| compound | symmetry | case | theory | density of electronic states g(E) within roughly 0.4 eV on either side of the Fermi level [states/eV per atom] |
|---|---|---|---|---|
| tetragonal Cu2NbSi4Zr | P4mm, tetragonal | neutral Si-on-Cu antisite (Si_Cu), supercell size: 32 atoms | DFT (r2SCAN) | 0.245 |